Task: estimate the HISS result for a substitutional Ag impurity at the Si site (Ag_Si) in beta-N4Si3 [P63/m, hexagonal] (total magnetic moment 3 μB for q = 0 and 2 μB for q = -1) (remark: such barriers missed their lab check, and real ones can be far lower).
Answer: Marcus barrier for hole capture in charge state -1 0.09 eV

Q: What does r²SCAN+rVV10 give for the reaction Ge2H6 → GeH2(GeH3)* + H* (opening one of the surface's Si-O bonds) on dried a-SiO2 with strained, exposed Si sites and 1.4 free OH/nm² (lateral cell area: 1.45 nm²) (remark: this method missed its lab check on barriers; one patch of a glass that a learned potential made; the slab has a lower form)?
A: The surface reaction barrier starting from the adsorbed state is 0.59 eV and the ETS relative to the separated reactants is 0.07 eV.

Q: What does r²SCAN ΔSCF give for a substitutional S impurity at the Si site (S_Si) in 4H-CSi (4H polytype, charge -2, on the Si site with 4 C at 1.88 to 1.89 Å, atom: S with 3 C at 1.86 to 2.33 Å, part of the defect) (remark: such values missed their lab check, which had only other elements)?
A: The S 2p core-level binding energy shift relative to substitutional S on the C site in charge state +2 is -3.09 eV, the initial-state term of ΔEB(S 2p) (reference: S on the C site, defect charge +2) is -2.72 eV and the core-hole screening contribution to the S 2p binding-energy shift with respect to substitutional S_C with charge +2 is -0.37 eV.

Task: estimate the HSE06 ΔSCF on r²SCAN geometries result for an oxygen divacancy (V_O–V_O) in cubic In2O3 (charge +2, atom: O with 4 In at 2.14 to 2.24 Å, 2.7 Å from the defect) (remark: such values missed their lab check).
Answer: O 1s binding energy shift with respect to the pristine bulk 0.94 eV

Q: What does ωB97M-V without VV10//ωB97X-D3(BJ) give for gaseous GaCl3(NHMe2) (name: trichloro(dimethylamine)gallium) (remark: not checked against measurements)?
A: The isotropic static electronic polarizability is 15.3 Å³.

Q: What does ωB97M-V//ωB97X-D3(BJ) give for gaseous BaS (name: barium monosulfide) (remark: not checked against measurements)?
A: The first vertical ionization energy is 6.49 eV, the IP_ad is 6.23 eV, the electron affinity at the fixed neutral geometry is 0.70 eV, the adiabatic EA is 0.79 eV and the VDE of the anion is 0.79 eV.

Task: estimate the r²SCAN result for the In–vacancy complex (In_Hf–V_O) in m-HfO2 (O sublattice position coordinated by 3 Hf atoms, mean separation 2.08 Å, total spin magnetization 1 μB (charge state 0), 0 μB (charge state -1)) (remark: one charge is never the lowest (negative U); one vibration describes it poorly; such values missed their lab check).
Answer: SHR in charge state 0, from the geometry of charge state -1 67, effective harmonic phonon energy of the q = 0 potential energy curve in the 0/-1 configuration coordinate diagram 17 meV, SHR in charge state -1, from the geometry of charge state 0 69, effective harmonic phonon energy of the q = -1 potential energy curve in the 0/-1 configuration coordinate diagram 17 meV and photoluminescence linewidth at 0 K for recombination of a conduction-band electron with the defect in charge state 0 0.43 eV

Task: estimate the HSE06 on r²SCAN+rVV10 geometries result for polar orthorhombic (Pca21) ZrO2 with Ge on 3.12% of the cation sites and uncompensated vacancies on 1.56% of the O sites (stress-free, one quasi-random Zr31GeO63 cell, uniform polarization reversal with oxygen crossing the cation planes, through Pbcm).
Answer: theoretical energy gap (at the transition state) 3.77 eV

Q: What does r²SCAN give for an O atom (bonded to 1 In and 2 Ga; 1.68 Å from the defect) at interstitial H (charge +1; as a hydroxyl; nearest metals Zn at 2.3 Å, Zn at 2.4 Å, In at 2.7 Å, In at 2.8 Å and Ga at 2.9 Å) in amorphous InGaZnO_x (In/Ga/Zn molar ratio 4/2/3) (remark: not checked against measurements; a learned potential made the glass; the structure isn't a minimum in HSE06; includes a lasting rearrangement of the glass; without the cell's charged background, about 0.2 eV higher per unit of positive charge; with the core hole its sign may differ)?
A: The initial-state chemical shift of the O 1s binding energy from its mean in the defect-free film is 0.42 eV and the initial-state oxygen 1s core-electron binding energy minus that of the same atom without the defect is 0.32 eV.

Q: What does HSE06-D3//r²SCAN+rVV10 give for atomic Br adsorbed on Si(100)-(2×1), with one H on each dimer atom (coverage 0.85 per nm²) (remark: not checked against measurements; a bond of the surface opens)?
A: The adsorption energy E_ads (negative = exothermic) is -1.54 eV and the ΔE_ads relative to ½ Br2(g) is -0.39 eV.

Task: estimate the transition-state theory on optB88-vdW//r²SCAN+rVV10 (no better than guessing on published processes) result for the initial uptake of MoCl5 after the inhibitor pyridine (100 Pa; a layer with a one-molecule gap in each cell wherever it stays) on clean Mo(110) compared with amorphous SiO2 with an OH density of 4.1 nm⁻² (precursor supplied at 10 Pa) (remark: r2SCAN+rVV10 missed its lab check on sticking probabilities; first steps on ideal surfaces, not a film's selectivity; one patch of a glass that a learned potential made; the slab has a lower form; this approach missed its lab check on selectivity; uptake on Mo(110) may be too high; uptake on SiO2 may be too low).
Answer: log10 of the uptake rate ratio of Mo(110) to SiO2 at 250 °C 0.0 and log10 of the uptake rate ratio of Mo(110) to SiO2 at 400 °C 0.3

Task: estimate the RPBE result for magnesium impurity at the (10-11)[1-210] symmetric tilt boundary in hexagonal close-packed ruthenium (areal solute density 1/0.66 nm⁻²) (remark: only its sign in r2SCAN was checked against measurements).
Answer: Rice-Wang change in work of separation per solute atom, solute left in its as-cleaved position (negative if embrittling) -1.09 eV

Q: What does r²SCAN-D4//ωB97X-D3(BJ) give for the removal of one chlorine atom from an isolated ZnCl2(NH3) molecule to leave ZnCl(NH3) (remark: not checked against measurements)?
A: The BDE at 0 K is 4.61 eV.

Task: estimate the ωB97X-D3(BJ) result for gaseous Nb(SiH2Cl)(CH3)3Cl.
Answer: μ_tot 0.36 D

Q: What does r²SCAN give for an In atom (bonded to 5 O; 3.29 Å from the defect) at an O vacancy (charge +2; the missing O was bonded to 1 In, 1 Ga and 1 Zn; nearest metals In at 2.2 Å, Zn at 2.7 Å, Ga at 2.8 Å, Zn at 3.0 Å and Zn at 3.2 Å) in InGaZnO4 (amorphous, low density, 5.24 g/cm³) (remark: not checked against measurements; a learned potential made the glass; without the cell's charged background, about 0.2 eV higher per unit of positive charge; with the core hole its sign may differ)?
A: The initial-state chemical shift of the In 1s binding energy from its mean in the defect-free film is 0.35 eV and the initial-state indium 1s core-electron binding energy minus that of the same atom without the defect is 0.16 eV.

Task: estimate the scalar-relativistic CCSD(T) result for an isolated neutral Cs–La atom pair (lowest-energy electronic solution found, vs. two non-interacting atoms) (remark: not checked against measurements).
Answer: interatomic potential at 0.9 Å 530.7 eV, interatomic potential at 1 Å 356.6 eV, interatomic potential at 1.1 Å 249.8 eV, interatomic potential at 1.2 Å 179.7 eV, interatomic potential at 1.3 Å 130.5 eV and interatomic potential at 1.4 Å 95.62 eV

Q: What does transition-state theory on optB88-vdW//r²SCAN+rVV10 give for the reaction HfI4 → HfI3* + I* on a-Al2O3 with a surface OH coverage of 7.2 per nm² (lateral cell area 1.11 nm², under 10 Pa of gas) (remark: r2SCAN+rVV10 missed its lab check on sticking probabilities; includes a surface proton's move; one patch of a glass that a learned potential made; other bonds change too; the slab has a lower form)?
A: The lg(k/s⁻¹) for the reaction starting from the adsorbed state, 250 °C is 10.7.

Task: estimate the scalar-relativistic r²SCAN result for an isolated neutral Na–Au atom pair (spin-polarized (unrestricted), lowest state found) (remark: spin-contaminated, so the true ground state's may differ).
Answer: excess of α over β electrons at an interatomic distance of 1.2 Å 0.00 and excess of α over β electrons at an interatomic distance of 1.3 Å 0.00

Q: What does LAK give for Cu2Ge2Y [I4/mmm, tetragonal] (r2SCAN lattice parameters and atomic positions)?
A: The mean Fermi velocity vF is 8.44 ×10⁵ m/s.

Q: What does binary-encounter-Bethe (BEB) theory on Hartree-Fock orbitals with an ωB97M-V threshold give for gaseous OsF2 (name: osmium difluoride) (remark: not checked against measurements; Hartree-Fock's electronic state may differ from DFT's)?
A: The total electron impact ionisation cross-section at 12 eV is 0.103 Å², the total electron impact ionisation cross-section at 15 eV is 0.517 Å², the total electron impact ionisation cross-section at 20 eV is 1.65 Å², the total electron impact ionisation cross-section at 30 eV is 3.76 Å², the total electron impact ionisation cross-section at 50 eV is 5.73 Å² and the total electron impact ionisation cross-section at 70 eV is 6.45 Å².

Task: estimate the ωB97M-V//ωB97X-D3(BJ) result for the ion-pair process e⁻ + CoF(CO) → [CoF]⁻ + [CO]⁺ + e⁻ (gas phase) (remark: not checked against measurements).
Answer: 0 K thermochemical limit for the reaction 14.46 eV

Q: What does HSE06 give for an O atom (bonded to 2 Hf at 2.02 to 2.11 Å and 1 Zr at 2.12 Å; 0.6 Å into the amorphous Hf0.5Zr0.5O2 from the SiO2/Hf0.5Zr0.5O2 interface nearest the channel's upper face) in a stack of Hf0.5Zr0.5O2/SiO2 gate stack on Si(001) (remark: one small model of the interface)?
A: The ground-state O partial charge from intrinsic atomic orbitals is -0.75 e.

Q: What does r²SCAN + dilute-defect thermodynamics with r²SCAN vibrations give for interstitial Hf in HfSi [Pnma] (Hf-Hf dumbbell on Hf's site, lowest such form found) (remark: not checked against measurements)?
A: The log10 ceq (per lattice site) at 400 °C, stoichiometric composition is -66.3, the log₁₀ of the thermal-equilibrium defect concentration per lattice site at 400 °C for an 0.2 at.% Hf excess is -52.3 and the log₁₀ of the thermal-equilibrium defect concentration per lattice site at 400 °C for an 0.2 at.% Si excess is -76.8.

Task: estimate the HSE06 on r²SCAN geometries result for an O atom (bonded to 4 In; 3.01 Å from the defect) at an O vacancy holding one H (charge +1; as H on metal; the missing O was bonded to 3 In and 1 Ga; nearest metals In at 2.1 Å, Ga at 2.2 Å, In at 2.3 Å, In at 2.7 Å and Zn at 3.0 Å) in amorphous InGaZnO_x (In/Ga/Zn molar ratio 4/1/1) (remark: such values missed their lab check; a learned potential made the glass).
Answer: ¹⁷O quadrupolar coupling constant C_Q 3.18 MHz

Q: What does ωB97X-D3(BJ) give for gaseous Mo(MeCp)⁻ (septet, anion of: (methylcyclopentadienyl)molybdenum)?
A: The zero-point energy is 2.985 eV.

Task: estimate the B2GP-PLYP-D3(BJ)//ωB97X-D3(BJ) result for gas-phase RuI(CO)4 fragmentation yielding RuI(CO)3 and CO (remark: not checked against measurements).
Answer: BDE at 0 K 1.31 eV

Q: What does rev-vdW-DF2//r²SCAN+rVV10 give for the reaction Si2H6 → SiH3* + SiH3* on bare (100)-oriented Si0.5Ge0.5 surface reconstructed into a p(2×2) pattern of tilted dimers (lateral cell area: 1.22 nm²) (remark: r2SCAN+rVV10 missed its lab check on barriers; a lower path may exist; one random arrangement of the alloy)?
A: The surface reaction barrier starting from the adsorbed state is 0.76 eV and the ETS relative to the separated reactants is 0.24 eV.

Task: estimate the PBEsol ΔSCF on HSE06 geometries result for an Al atom (bonded to 4 O at 1.73 to 1.96 Å; 2.2 Å from the defect's centre; 1.7 Å into the amorphous Al2O3 from the interface) at an O vacancy (charge +2; 3.3 Å into the amorphous Al2O3 from the interface) in a stack of Al2O3/cation-terminated In0.5Ga0.5As(001) (remark: atoms' shifts narrowly missed their lab check; one small model of the interface; the alloy is an ordered stand-in; the frozen core made Al's shifts 12% off in test molecules).
Answer: Al 2p chemical shift relative to the same atom in the absence of the defect 0.81 eV, Al 2p core-level shift in the initial-state approximation, with respect to the same atom in the absence of the defect 0.94 eV and contribution of final-state screening to the aluminum 2p XPS shift compared with the same atom without the defect -0.13 eV

Q: What does r²SCAN on r²SCAN+rVV10 geometries give for the reaction Si-O + H2O → Si-OH + H-O of one molecule with one Si-O bond in amorphous organosilica (SiCOH) with a quarter of its siloxane linkages replaced by Si-CH2-Si (represented by Si32C16O48H32) (averaged over 3 representative bonds) (remark: the same calculation in r2SCAN+rVV10 missed its lab check on reaction energies; the glass is a bond-switching model)?
A: The reaction energy relative to the gas-phase molecule and the pristine glass (negative = exothermic) is 0.93 eV.

Task: estimate the scalar-relativistic r²SCAN result for an isolated neutral Ne–Ag atom pair (spin-polarized (unrestricted), lowest state found).
Answer: excess of α over β electrons at an interatomic distance of 1.8 Å 1, excess of α over β electrons at an interatomic distance of 2 Å 1, excess of α over β electrons at an interatomic distance of 2.2 Å 1, excess of α over β electrons at an interatomic distance of 2.4 Å 1, excess of α over β electrons at an interatomic distance of 2.6 Å 1 and excess of α over β electrons at an interatomic distance of 2.8 Å 1

Q: What does transition-state theory with Eckart tunneling on PBE0-D3(BJ)//ωB97X-D3(BJ) give for the gas-phase silylation TiCpCl3 + SiH4 → Ti(SiH3)CpCl2 + HCl (remark: not checked against measurements)?
A: The log10 rate constant (cm3 molecule-1 s-1, 100 °C, high-P limit) is -38.2, the log10 rate constant (cm3 molecule-1 s-1, 200 °C, high-P limit) is -33.0, the log10 rate constant (cm3 molecule-1 s-1, 300 °C, high-P limit) is -29.6 and the log10 rate constant (cm3 molecule-1 s-1, 400 °C, high-P limit) is -27.2.

Q: What does PBEsol on r²SCAN+rVV10 geometries give for a free-standing (001) film of 3 cation layers cut from polar orthorhombic (Pca21) Hf0.5Zr0.5O2 (polar axis c, Hf and Zr in alternate planes, 1×2 cell, with 1 × (O²⁻ added on the positive face and O²⁻ taken off on the negative face) per 53 Å² cell, faces named by its polarization as cut) (remark: not checked against measurements)?
A: The energy of the uncleaved crystal above the bulk monoclinic phase (space group P21/c) is 55.8 meV per cation.